According to optB88-vdW, Cd2ZnSeTe2 (space group #119) has a bulk modulus B0 of 41 GPa.
At the PET-OMat-S (machine-learned potential) level, CaAu4Ag2 (space group #139) shows a bulk modulus B0 of 86 GPa.
At the PBEsol level, Ti2MoAl3 (space group #65) shows a bulk modulus B0 of 140 GPa.
At the PBEsol level, Y2Cu2GeSn (space group #156) shows a bulk modulus B0 of 93 GPa.
According to r2SCAN, RhAsSe (space group #198) has a bulk modulus B0 of 143 GPa.
At the PBEsol level, PdRhRu12 (space group P2/m) shows a bulk modulus B0 of 326 GPa.
According to r2SCAN, CoPt2Ni3 (space group P3m1) has a bulk modulus B0 of 218 GPa.
According to PET-OMAD-S (machine-learned potential), Rb2MgI4 (space group #139) has a bulk modulus B0 of 13 GPa.
According to PET-OMAD-S (machine-learned potential), Rb2AuBr4 (space group #123) has a bulk modulus B0 of 11 GPa.
At the SevenNet-0+D3(BJ) (machine-learned potential) level, TaWReS6 (space group #8) shows a bulk modulus B0 of 63 GPa.
According to PET-OMat-S (machine-learned potential), Ti4SnC2P (space group #187) has a bulk modulus B0 of 152 GPa.
According to PET-MAD-S 1.6 (machine-learned potential), NbMo3 (space group #166) has a bulk modulus B0 of 170 GPa.
According to BEEF-vdW, ordered K2.5Li0.5Sb (space group #166) has a bulk modulus B0 of 13 GPa.
At the PBEsol level, Hf2ZrCrN4 (space group Pmmm) shows a bulk modulus B0 of 265 GPa.
At the PBEsol level, Y5Sc3As8 (space group #166) shows a bulk modulus B0 of 86 GPa.
At the PET-MAD-S 1.6 (machine-learned potential) level, Hf2NbB6 (space group #191) shows a bulk modulus B0 of 212 GPa.